Calculated properties

compound, symmetry, case, method, remark, result
Ru12Sc2P7, "P-6, no. 174", "substitutional selenium on the phosphorus site (7-fold site), site fraction 1/14", v2-sregTM, -, N(E) within ~0.4 eV of E_F 0.479 states/eV per atom
Ga3InPt2, "Pn-3m, no. 224", -, r²SCAN, -, atomic volume 18.7 A^3/atom
AuPdPt2Ba6, "R3, no. 146", "neutral palladium interstitial, supercell size: 30 atoms, reference: pure elements", HSE06, doubtful: it includes the strain energy of another functional's geometry, energy of formation -0.91 eV
hexagonal FeBaO3, -, "substitutional potassium on the barium site (site 2 of 2), site fraction 1/6", MS-PBEl, doubtful: it includes the strain energy of another functional's geometry, substitution energy E_sub 3.69 eV
Np2Rh2In, P4/mbm, -, PBEsol, -, atomic volume 19.9 A^3/atom
Cu2PdSe4, "Imma, no. 74", "neutral vacant selenium site (next to 3 Cu and 1 Pd), supercell size: 28 atoms, reference: pure elements", HSE06, doubtful: it includes the strain energy of another functional's geometry, energy of formation 0.20 eV
Ba2CdTeO6, R-3, "neutral O vacancy, 30-atom cell, from the pure elements", PBEsol, -, energy of formation 2.89 eV
PdFeOTe, P4/nmm, "(100) surface, 7.7 Å film", rMS-RPBEl, doubtful: it includes the strain energy of another functional's geometry, surface energy 0.54 J/m^2
RhIrCo2Y2, "C2/m, no. 12", -, r²SCAN, not the ground state; doubtful, formation enthalpy -0.56 eV atom⁻¹
Al4In3ScN8, "C2, no. 5", -, r2SCANh, -, calculated width of the largest electronic gap close to E_F 2.979 eV; calculated highest occupied to lowest unoccupied eigenvalue gap 2.979 eV
CuRb2Cs3Sb2(10-10) slab, "R-3m, no. 166", 9.0-Å-thick slab, mBEEF, -, work function φ 1.74 eV
Mg2CuGaS4, I-42m, "Ag substituting for Cu, 1 in 5", HSE06, -, calculated width of the largest electronic gap close to E_F 2.988 eV; calculated highest occupied to lowest unoccupied eigenvalue gap 2.988 eV
Zr4WZn3, P4/mmm, -, optPBE-vdW, -, N(E) within ~0.4 eV of E_F 0.726 states/eV per atom
Co3Fe2Ge(10-10) slab, "P-3m1, no. 164", 6.9-Å-thick slab, HSE06, -, work function φ 4.32 eV
InCu2Mn(110) slab, "Fm-3m, no. 225", 8.6-Å-thick slab, PBEsol, -, work function φ 4.44 eV
Rh9Nb2Sc, "P4/mmm, no. 123", "substitutional platinum on the rhodium site (site 4 of 4), x_Pt = 11.1%", LDA, -, N(E) within ~0.4 eV of E_F 0.712 states/eV per atom
Ti2ZrBa3O9, "Amm2, no. 38", "neutral vacant oxygen site (next to 2 Ti), supercell size: 30 atoms, reference: pure elements", MS-B86bl, doubtful: it includes the strain energy of another functional's geometry, energy of formation 5.70 eV
TiAg2K2S4, "C222, no. 21", -, HSE06, -, calculated width of the largest electronic gap close to E_F 2.546 eV; calculated highest occupied to lowest unoccupied eigenvalue gap 2.546 eV
Ta2Nb4C3N3, P-3m1, -, HSE06, -, N(E) within ~0.4 eV of E_F 0.250 states/eV per atom
Ag4CaSr3, "P4/mmm, no. 123", "substitutional lead on the silver site, site fraction 1/16", vdW-DF-cx, -, N(E) within ~0.4 eV of E_F 0.645 states/eV per atom
Ni3PdMn, "Cm, no. 8", -, PBEsol, -, unit cell dimension a 4.393 angstrom; unit cell dimension b 2.537 angstrom; length of lattice vector c 10.31 angstrom; density ρ 9.850 g/cm³; average nearest-neighbor distance 2.452 angstrom; average nearest-neighbor distance around Mn (CN = 12) 2.481 angstrom
Si7C3Ge4, "P1, no. 1", "substitutional bismuth on the silicon site (site 6 of 7), site fraction 1/14", HSE06, -, substitution energy E_sub 1.98 eV
ZnBeSiGeAs4, "I-4, no. 82", -, r²SCAN, -, hole effective mass (harmonic mean over directions) 0.187 m_0; modulus of rigidity (Hill average) 52.84 GPa; isotropic Young's modulus in the Voigt–Reuss–Hill (VRH) scheme 129.3 GPa; elastic constant C11 127.9 GPa; elastic constant C12 52.28 GPa; elastic constant C13 52.70 GPa
AlInN2, "Pmn21, no. 31", "neutral vacant indium site (site 2 of 2), 32 atoms/cell", PBEsol, -, net μ_spin per cell 3 Bohr magnetons; maximum spin magnetic moment on a single atom 0.541 Bohr magnetons